Ga4P2AsSb in R3m | PBEsol+D3(BJ) | V/N: 23 A^3/atom
orthorhombic CsAlSTe in Pmm2, no. 25 | DFT (PBE) (remark: without LO-TO splitting) | maximum zone-center phonon frequency (no LO-TO splitting): 386 cm^-1
tetragonal Pd3As in I-4, no. 82, +2% biaxial strain in the (001) plane, other dimensions held | PET-MAD-S 1.6 (machine-learned potential) | E_strain: 10.79 meV atom⁻¹ | average in-plane stress (σ_xx + σ_yy)/2 (tensile > 0): 5.341 GPa
rhombohedral Al2PAs in R3m, no. 160 | MS2 | computed bandgap energy: 1.7 eV